Pd₅Cu₅Au₂ (space group C2/m, #12) | r²SCAN | Fermi-level DOS including spin-orbit effects 0.39 per eV per atom
Ca₂CoPt₃Si₄ (space group P4̄m2, #115) | r²SCAN | Fermi-level DOS including spin-orbit effects 0.42 per eV per atom | cohesive energy with SOC 5.18 eV per atom
Sc₄HfRu₅ (space group P4/mmm, #123) | r²SCAN | Fermi-level DOS including spin-orbit effects 0.61 per eV per atom | cohesive energy with SOC 5.90 eV per atom
Pt₆Ag₅ (space group C2/m, #12) | r²SCAN | Fermi-level DOS including spin-orbit effects 0.62 per eV per atom
CsMnUS₃ (space group Cmcm, #63) | r²SCAN+rVV10 | Fermi-level DOS including spin-orbit effects 0.23 per eV per atom
CoIr₅ (space group Amm2, #38) | r²SCAN | Fermi-level DOS including spin-orbit effects 0.99 per eV per atom | cohesive energy with SOC 6.04 eV per atom
UTaB₄ (space group P6/mmm, #191) | r²SCAN | Fermi-level DOS including spin-orbit effects 0.35 per eV per atom
Rh₂Pt₉Au (space group P4/mmm, #123) | r²SCAN | Fermi-level DOS including spin-orbit effects 1.26 per eV per atom
BaPt₃Cu₂ (space group P6/mmm, #191) | r²SCAN | Fermi-level DOS including spin-orbit effects 0.43 per eV per atom
Ba₄RhTeI₂ (space group P2/m, #10) | r²SCAN+rVV10 | Fermi-level DOS including spin-orbit effects 0.48 per eV per atom
YAu2Sb (space group I4/mmm) | r²SCAN | Fermi-level DOS including spin-orbit effects 0.38 per eV per atom
La₃Au₄Si₄ (space group Immm, #71) | r²SCAN | Fermi-level DOS including spin-orbit effects 0.27 per eV per atom
Ta6Fe5Ni (space group Immm) | r²SCAN | Fermi-level DOS including spin-orbit effects 0.66 per eV per atom | cohesive energy with SOC 6.11 eV per atom
Y₂IrCu₃Ge₄ (space group P4̄m2, #115) | r²SCAN | Fermi-level DOS including spin-orbit effects 0.34 per eV per atom
La₂Pd₃PtSn₄ (space group P4̄m2, #115) | r²SCAN | Fermi-level DOS including spin-orbit effects 0.54 per eV per atom
Y₂MgAu₄Si₃ (space group P4̄m2, #115) | r²SCAN | Fermi-level DOS including spin-orbit effects 0.29 per eV per atom